Relaxed structures from a DFT study of Be on Al's site next to S on N's site in AlN (P63mc)

They can include metastable forms, forms that only their symmetry keeps from distorting, and reference structures, such as a clean host or a free molecule. Many lattices were held, and may come from another functional. Learned potentials proposed many of the starting structures, and made any amorphous part.

A supercell with the defect (35 Al, 1 Be, 35 N and 1 S atoms, charge +1, net moment 1 μB), relaxed in r2SCAN:
72
Lattice="-7.7678 -2.6908 -4.9789 7.7678 2.6908 -4.9789 4.6607 -8.0725 4.9789" pbc="T T T"
N -1.552 -0.935 -8.125
N 1.548 -0.897 -8.052
Al -0.002 -1.803 -7.481
N -1.55 -4.491 -5.576
N 1.547 -4.474 -5.564
N 4.639 -4.468 -5.564
N -3.067 -1.841 -5.57
N -0.036 -1.83 -5.57
N 3.085 -1.796 -5.569
N 4.669 0.88 -5.587
Be -1.553 -1.293 -5.293
Al 1.528 -6.26 -5.012
Al 4.706 -6.259 -5.013
Al -3.109 -3.62 -4.983
Al -0.007 -3.602 -4.976
Al 3.091 -3.582 -4.966
Al 1.52 -0.902 -4.989
Al 4.646 -0.913 -4.983
Al 6.224 1.769 -5.036
N -4.667 -6.282 -3.079
N -1.552 -6.272 -3.08
N 1.532 -6.272 -3.117
N 4.685 -6.268 -3.117
N 7.771 -6.277 -3.089
N -3.115 -3.604 -3.085
N -0.001 -3.596 -3.081
N 3.101 -3.597 -3.068
N 6.209 -3.591 -3.077
N 1.562 -0.893 -3.092
N 4.657 -0.911 -3.089
N 7.76 -0.897 -3.092
N -1.551 -0.888 -2.855
Al 3.109 -7.189 -2.796
Al -0.006 -7.174 -2.491
Al 6.219 -7.175 -2.498
Al -3.106 -7.137 -2.467
Al -4.669 -4.492 -2.486
Al -1.556 -4.482 -2.487
Al 1.549 -4.493 -2.493
Al 4.658 -4.486 -2.491
Al 7.744 -4.497 -2.467
Al -3.154 -1.83 -2.5
Al 0.058 -1.82 -2.499
Al 3.11 -1.801 -2.492
Al 6.211 -1.798 -2.494
Al 9.309 -1.759 -2.467
Al 4.669 0.875 -2.502
N -1.516 -9.871 -0.584
N -0.051 -7.174 -0.588
N 6.266 -7.172 -0.592
N -1.562 -4.484 -0.59
N 1.528 -4.466 -0.589
N 4.676 -4.466 -0.585
N 7.759 -4.497 -0.582
N 10.883 -4.471 -0.559
N 0.02 -1.788 -0.609
N 3.103 -1.809 -0.593
S 3.107 -7.331 -0.514
Al 0.048 -8.975 -0.005
Al -1.595 -6.273 0.007
Al 7.811 -6.284 0.007
Al -0.025 -3.565 -0.005
Al 3.1 -3.592 0.004
Al 6.227 -3.564 0.004
Al 1.57 -0.896 0.005
Al 1.332 -6.166 0.103
Al 4.881 -6.167 0.103
N 7.785 -6.28 1.906
N 1.522 -6.252 1.956
N 4.7 -6.25 1.958
Al 6.247 -7.188 2.514
Al 3.11 -7.108 2.507

A supercell with the defect (35 Al, 1 Be, 35 N and 1 S atoms, charge +1, net moment 1 μB), relaxed in HSE06:
72
Lattice="-7.7678 -2.6908 -4.9789 7.7678 2.6908 -4.9789 4.6607 -8.0725 4.9789" pbc="T T T"
N -1.552 -0.935 -8.123
N 1.548 -0.897 -8.051
Al -0.002 -1.803 -7.481
N -1.55 -4.491 -5.576
N 1.547 -4.475 -5.564
N 4.639 -4.468 -5.564
N -3.066 -1.841 -5.569
N -0.037 -1.83 -5.57
N 3.085 -1.796 -5.568
N 4.671 0.88 -5.588
Be -1.553 -1.292 -5.303
Al 1.528 -6.26 -5.012
Al 4.706 -6.259 -5.014
Al -3.109 -3.62 -4.984
Al -0.008 -3.602 -4.977
Al 3.09 -3.582 -4.966
Al 1.52 -0.902 -4.99
Al 4.645 -0.912 -4.983
Al 6.224 1.768 -5.034
N -4.667 -6.282 -3.079
N -1.551 -6.272 -3.08
N 1.532 -6.272 -3.116
N 4.685 -6.268 -3.117
N 7.771 -6.277 -3.089
N -3.115 -3.604 -3.086
N -0.001 -3.596 -3.081
N 3.101 -3.597 -3.067
N 6.21 -3.591 -3.077
N 1.563 -0.893 -3.093
N 4.658 -0.91 -3.089
N 7.76 -0.897 -3.092
N -1.551 -0.886 -2.854
Al 3.109 -7.188 -2.798
Al -0.005 -7.175 -2.492
Al 6.218 -7.175 -2.499
Al -3.105 -7.136 -2.467
Al -4.67 -4.492 -2.486
Al -1.556 -4.482 -2.487
Al 1.549 -4.494 -2.493
Al 4.657 -4.486 -2.491
Al 7.743 -4.498 -2.467
Al -3.158 -1.832 -2.499
Al 0.062 -1.822 -2.499
Al 3.111 -1.801 -2.492
Al 6.211 -1.798 -2.495
Al 9.309 -1.759 -2.467
Al 4.669 0.875 -2.502
N -1.516 -9.871 -0.583
N -0.052 -7.174 -0.588
N 6.266 -7.172 -0.592
N -1.562 -4.484 -0.59
N 1.528 -4.467 -0.589
N 4.675 -4.466 -0.585
N 7.759 -4.497 -0.581
N 10.883 -4.472 -0.558
N 0.019 -1.787 -0.61
N 3.102 -1.809 -0.593
S 3.107 -7.336 -0.512
Al 0.049 -8.975 -0.005
Al -1.596 -6.273 0.007
Al 7.813 -6.285 0.007
Al -0.024 -3.563 -0.006
Al 3.1 -3.592 0.004
Al 6.227 -3.564 0.004
Al 1.569 -0.896 0.005
Al 1.33 -6.166 0.104
Al 4.883 -6.166 0.104
N 7.785 -6.28 1.907
N 1.521 -6.251 1.957
N 4.701 -6.25 1.958
Al 6.248 -7.188 2.514
Al 3.11 -7.103 2.508

A supercell with the defect (35 Al, 1 Be, 35 N and 1 S atoms, charge +1, net moment 1 μB), relaxed in PBEsol:
72
Lattice="-7.7678 -2.6908 -4.9789 7.7678 2.6908 -4.9789 4.6607 -8.0725 4.9789" pbc="T T T"
N -1.55 -0.937 -8.148
N 1.538 -0.901 -8.044
Al -0.026 -1.785 -7.446
N -1.554 -4.485 -5.577
N 1.543 -4.464 -5.57
N 4.635 -4.47 -5.569
N 3.09 -1.795 -5.563
N 4.671 0.88 -5.602
N -3.042 -1.798 -5.537
N -0.062 -1.788 -5.539
Al 6.225 1.754 -5.051
Al 1.532 -6.264 -5.037
Al 4.699 -6.268 -5.039
Al -3.108 -3.609 -4.975
Al -0.012 -3.596 -4.97
Al 3.093 -3.579 -4.967
Al 1.527 -0.902 -4.978
Al 4.645 -0.897 -4.978
Be -1.555 -1.281 -4.816
N -4.666 -6.28 -3.082
N -1.557 -6.276 -3.079
N 1.529 -6.264 -3.136
N 4.689 -6.265 -3.135
N 7.769 -6.276 -3.083
N -3.116 -3.602 -3.082
N -0.005 -3.597 -3.08
N 3.103 -3.591 -3.067
N 6.209 -3.587 -3.077
N -1.551 -0.936 -3.117
N 1.563 -0.893 -3.086
N 4.659 -0.893 -3.075
N 7.763 -0.889 -3.08
Al 3.11 -7.19 -2.845
Al -3.114 -7.151 -2.473
Al -0.003 -7.174 -2.499
Al 6.22 -7.176 -2.5
Al -4.673 -4.486 -2.483
Al -1.561 -4.481 -2.482
Al 1.55 -4.488 -2.498
Al 4.657 -4.488 -2.5
Al 7.742 -4.5 -2.471
Al -3.113 -1.802 -2.517
Al 0.015 -1.793 -2.518
Al 3.109 -1.792 -2.491
Al 6.21 -1.791 -2.497
Al 9.315 -1.765 -2.475
Al 4.696 0.898 -2.464
N -1.516 -9.876 -0.585
S 3.109 -7.348 -0.588
N -0.054 -7.176 -0.595
N 6.27 -7.174 -0.594
N -1.561 -4.482 -0.582
N 1.536 -4.471 -0.59
N 4.671 -4.471 -0.591
N 7.755 -4.497 -0.584
N 10.881 -4.489 -0.587
N 0.024 -1.792 -0.624
N 3.107 -1.801 -0.59
Al 0.04 -8.977 0.005
Al -1.599 -6.273 0.005
Al 7.823 -6.29 0.007
Al -0.023 -3.557 -0.001
Al 3.104 -3.591 0.005
Al 6.228 -3.568 0.007
Al 1.558 -0.902 0.009
Al 1.339 -6.181 0.102
Al 4.878 -6.182 0.102
N 7.797 -6.28 1.911
N 1.532 -6.269 1.954
N 4.693 -6.27 1.954
Al 3.112 -7.204 2.459
Al 6.256 -7.19 2.511

A supercell with the defect (35 Al, 1 Be, 35 N and 1 S atoms, charge +1, net moment 1 μB), relaxed in RPBE:
72
Lattice="-7.7678 -2.6908 -4.9789 7.7678 2.6908 -4.9789 4.6607 -8.0725 4.9789" pbc="T T T"
N -1.55 -0.937 -8.147
N 1.538 -0.901 -8.044
Al -0.025 -1.785 -7.446
N -1.554 -4.485 -5.577
N 1.543 -4.464 -5.57
N 4.636 -4.471 -5.569
N 3.09 -1.795 -5.563
N 4.671 0.88 -5.602
N -3.042 -1.797 -5.537
N -0.062 -1.788 -5.539
Al 6.225 1.755 -5.051
Al 1.533 -6.264 -5.037
Al 4.699 -6.268 -5.039
Al -3.108 -3.608 -4.974
Al -0.012 -3.596 -4.97
Al 3.093 -3.579 -4.967
Al 1.527 -0.902 -4.978
Al 4.645 -0.897 -4.978
Be -1.555 -1.277 -4.817
N -4.666 -6.28 -3.082
N -1.557 -6.276 -3.079
N 1.53 -6.264 -3.134
N 4.69 -6.265 -3.134
N 7.77 -6.276 -3.083
N -3.117 -3.603 -3.081
N -0.005 -3.597 -3.079
N 3.103 -3.591 -3.067
N 6.209 -3.587 -3.077
N -1.551 -0.936 -3.118
N 1.563 -0.894 -3.086
N 4.659 -0.893 -3.075
N 7.763 -0.889 -3.08
Al 3.11 -7.19 -2.843
Al -3.114 -7.151 -2.473
Al -0.003 -7.174 -2.499
Al 6.221 -7.176 -2.501
Al -4.674 -4.486 -2.484
Al -1.561 -4.481 -2.482
Al 1.551 -4.488 -2.498
Al 4.657 -4.488 -2.5
Al 7.742 -4.5 -2.471
Al -3.112 -1.803 -2.518
Al 0.015 -1.793 -2.518
Al 3.109 -1.792 -2.491
Al 6.21 -1.791 -2.498
Al 9.315 -1.765 -2.476
Al 4.695 0.898 -2.465
N -1.516 -9.876 -0.585
S 3.109 -7.346 -0.587
N -0.054 -7.176 -0.595
N 6.27 -7.175 -0.594
N -1.561 -4.482 -0.582
N 1.537 -4.471 -0.59
N 4.671 -4.471 -0.591
N 7.755 -4.497 -0.584
N 10.881 -4.489 -0.589
N 0.024 -1.792 -0.624
N 3.107 -1.801 -0.589
Al 0.04 -8.977 0.005
Al -1.598 -6.273 0.005
Al 7.822 -6.29 0.007
Al -0.023 -3.557 -0.002
Al 3.104 -3.591 0.005
Al 6.227 -3.568 0.006
Al 1.558 -0.902 0.009
Al 1.34 -6.181 0.101
Al 4.877 -6.182 0.101
N 7.797 -6.28 1.911
N 1.533 -6.269 1.953
N 4.692 -6.271 1.954
Al 3.112 -7.205 2.458
Al 6.255 -7.19 2.51
